Simulation summary

compound; space group; system; method; result
HfNiSi4Ti2; Pm, no. 6; (010) biaxial strain, ε = -3%; PBEsol; "unit-cell parameter a 4.899 Å; lattice parameter b 3.797 Å; unit cell dimension c 6.052 Å; calculated density 6.625 g cm⁻³; ⟨d_NN⟩ 2.429 Å; shortest Ti–neighbor distance in the first coordination shell 2.487 Å"
CdMgO6Sn2; R3, no. 146; +3% [0001] uniaxial strain; r2SCAN; "unit-cell parameter a 5.363 Å; unit cell dimension c 14.86 Å; calculated density 6.327 g cm⁻³; ⟨d_NN⟩ 2.074 Å; shortest O–neighbor distance in the first coordination shell 2.044 Å; distance from O to its farthest first-shell neighbor 2.235 Å"
F2LaN2Ta; Cmc21, no. 36; -; PBE; "unit-cell parameter a 3.852 Å; lattice parameter b 15.08 Å; unit cell dimension c 6.195 Å; calculated density 7.123 g cm⁻³; ⟨d_NN⟩ 2.094 Å; shortest La–neighbor distance in the first coordination shell 2.512 Å"
CsScMo2O8 (cesium scandium molybdate); P-3m1, no. 164; +1% [1-100] uniaxial strain; PBE; "unit-cell parameter a 5.920 Å; unit cell dimension c 8.369 Å; calculated density 3.277 g cm⁻³; ⟨d_NN⟩ 1.931 Å; shortest Sc–neighbor distance in the first coordination shell 2.105 Å; distance from Sc to its farthest first-shell neighbor 2.112 Å"